Compound & System & Theory & Remark & Result \\
\hline
a-In–Ga–Zn–O with cation ratio In:Ga:Zn = 1:3:2 & O atom (bonded to 2 Ga and 1 Zn; 2.67 Å from the defect) at interstitial H (charge -1; as a hydroxyl; nearest metals Zn at 2.4 Å, Zn at 2.5 Å, Zn at 2.8 Å, In at 2.9 Å and Ga at 2.9 Å) & DFT-r2SCAN & such values missed their lab check; a learned potential made the glass; metals trap two of the electrons, and in HSE06 such forms are almost never as stable as charge +1 & ¹⁷O quadrupole coupling C_Q (eQV_zz/h) 5.21 MHz; η (EFG) 0.88 \\
Mn adatom on a free-standing 1T-ZrS$_2$ monolayer containing a single top-layer S vacancy & - & rev-vdW-DF2 on r2SCAN+rVV10 geometries & not checked against measurements & through-sheet diffusion barrier from above, starting at the landing site 1.45 eV; ΔE‡ for upward passage through the sheet, relative to the landing site on the lower face 2.17 eV \\
gaseous NH2OH & name: hydroxylamine & binary-encounter-Bethe (BEB) theory on Hartree-Fock orbitals with an ωB97M-V threshold & not checked against measurements & σ$_{ion}$ (total, electron impact, 12 eV) 0.115 Å²; σ$_{ion}$ (total, electron impact, 15 eV) 0.454 Å²; σ$_{ion}$ (total, electron impact, 20 eV) 1.17 Å²; σ$_{ion}$ (total, electron impact, 30 eV) 2.55 Å²; σ$_{ion}$ (total, electron impact, 50 eV) 3.91 Å²; σ$_{ion}$ (total, electron impact, 70 eV) 4.37 Å² \\
a-In–Ga–Zn–O with cation ratio In:Ga:Zn = 3:1:1 & O atom (bonded to 2 In and 1 Ga; 3.89 Å from the defect) at an O vacancy holding two H (charge 0; as two H on metals; the missing O was bonded to 1 In and 3 Zn; nearest metals Zn at 1.9 Å, Zn at 2.1 Å, In at 2.1 Å, Zn at 2.8 Å and Zn at 3.3 Å) & LAK on r2SCAN geometries & such values missed their lab check; a learned potential made the glass & ¹⁷O quadrupole coupling C_Q (eQV_zz/h) -3.64 MHz \\
amorphous In-Ga-Zn oxide (In:Ga:Zn = 1:1:4) & Ga atom (neighbours O at 1.81, 1.82, 1.84 and 1.89 Å; nearest metal Zn at 2.79 Å; 4.6 Å from the defect) at an O vacancy (charge +1; the missing O was bonded to 1 In, 1 Ga and 1 Zn; nearest metals Ga at 1.7 Å, In at 2.1 Å, Zn at 2.4 Å, In at 3.5 Å and In at 3.5 Å) & LAK on r2SCAN geometries & not checked against measurements; a learned potential made the glass; it may ionize in a larger cell; the isotropic part lacks core polarization; this form is never the stable one in HSE06 & isotropic hyperfine coupling a$_{iso}$ of gallium-69 84.0 MHz; gallium-69 principal hyperfine value of least magnitude 78.0 MHz; gallium-69 principal hyperfine parameter A of intermediate magnitude 79.0 MHz; gallium-69 principal hyperfine parameter A of largest magnitude 95.0 MHz \\
bare Ru(0001) & band of the C-H stretch of CH3 bonded to N (the 3rd highest in wavenumber of 5 such; one mode per cell) at the reacting site after the step Hf(NMe2)4 → Hf(NMe2)3* + NMe2*, 1.0 nm² cell & r2SCAN+rVV10 & not checked against measurements; the product may have lower forms & I$_{IR}$ per cell (E ⊥ surface) 0.1 km/mol \\
perovskite-type CaTiO$_3$ & (110) film clamped to the lattice of SrRuO3, space group Pna21, pseudocubic axes a ≤ b & DFT-PBEsol & the same calculation in PBEsol on the r2SCAN+rVV10 structure missed its lab check & aa component of the electronic dielectric tensor 6.13; optical dielectric constant along the b axis 6.13; optical dielectric constant along the c axis 5.69 \\
fluorinated anatase TiO$_2$(101), with 10.3 F per nm² & reaction Ti(acac)2* + F* + Hacac(g) → Ti(acac)3* + HF(g) at a top Ti atom (originally bonded to 4 O and 2 F), 1.16 nm² slab cell & rev-vdW-DF2//r2SCAN+rVV10 & not checked against measurements; a state may be metastable; crowded by its periodic images & ΔE$_{rxn}$ for the ligand-uptake step 0.80 eV \\
SiH2(NMe2)2 adsorbed on bare TiN(100) & 0.86 intact molecules per nm² & vdW-DF2 & - & shortest Si_ads–N_surf bond distance 1.77 Å \\
the gas-phase ligand exchange Ti(CH3)Cl3 + Si2H6 → TiHCl3 + CH3SiH2SiH3 & - & transition-state theory with Eckart tunneling on ωB97M-V//ωB97X-D3(BJ) & not checked against measurements & log₁₀[k$_∞$(100 °C)/(cm³ molec⁻¹ s⁻¹)] -32.7; log₁₀[k$_∞$(200 °C)/(cm³ molec⁻¹ s⁻¹)] -29.1; log₁₀[k$_∞$(300 °C)/(cm³ molec⁻¹ s⁻¹)] -26.7; log₁₀[k$_∞$(400 °C)/(cm³ molec⁻¹ s⁻¹)] -25.0 \\
inward transport of nitrogen atoms at the (110)-oriented molybdenum surface & 5.3 at./nm² of adsorbed N (3 per simulation cell), surface-to-subsurface migration of the weakest-bound atom between its most stable sites, final depth up to 2.15 Å, others as surface spectators & BEEF-vdW on rescaled rev-vdW-DF2 geometries & not checked against measurements & overall ΔE‡ (no ZPE correction) 2.27 eV \\
clean tungsten (110) surface & reaction [S]* + MoCp2H2 → H* + [S]MoH(C5H5)2* (MoCp2H2 = bis(cyclopentadienyl)dihydridomolybdenum) at a full inhibitor layer of butanethiol (bound by BuSH → C4H9* + S* + ½ H2; 2.7 per nm²), surface cell area 1.48 nm², p = 10 Pa & transition-state theory on rev-vdW-DF2//r2SCAN+rVV10 & not checked against measurements; a spectator ligand has slipped on or left its metal; with estimated vibrations & log k (base 10, k in s⁻¹) for the surface reaction from the adsorbed state at 250 °C -13.3 \\
SiCH3 adsorbed on Si-terminated CoSi2(111) precovered with 16.1 Si per nm² & 1.12 nm² cell & rev-vdW-DF2 & this method missed its lab check on clean surfaces & energy of formation from CH$_4$(g), SiH$_4$(g) and H$_2$(g) 0.26 eV; adsorption energy penalty vs. the clean surface (positive = weaker binding) 0.80 eV \\
CH$_3$CHCH on the (111) surface of copper & - & RPBE//rev-vdW-DF2 & the same calculation in rev-vdW-DF2 missed its lab check & E$_f$ (vs. CH$_4$(g), H$_2$(g)) 4.14 eV \\
beta1-NiZn & - & TASK & not checked against measurements & Fermi surface area (both spin channels included) 31.3 Å⁻²; average carrier speed at the Fermi level 8.82 ×10⁵ m/s; DOS at E$_F$ 0.260 states/(eV atom) \\
near-interfacial Si DB (three back bonds to C) with added F in model 3 of a stack of SiO$_2$ on {0001}-oriented 4H-SiC & in the 4H-SiC, 0.7 Å away from interface 1 with SiO$_2$, Si face (0001) & DFT-r2SCAN & one site in one model; the site was built around H, so may be tight; a lower structure may be missing; not checked against measurements & binding energy with respect to atomic F (positive = exothermic binding), q = 0 → 0 6.65 eV; binding energy relative to an isolated F atom (positive if bound) with the Fermi level at the 4H-SiC valence band maximum 5.58 eV; energy gain on capture of a neutral F atom from vacuum (Fermi level at the centre of the 4H-SiC gap, positive if exothermic) 6.65 eV; E$_{bind}$(F) (isolated-atom reference, exothermic positive, E$_F$ = E$_{CBM}$ of 4H-SiC) 6.48 eV \\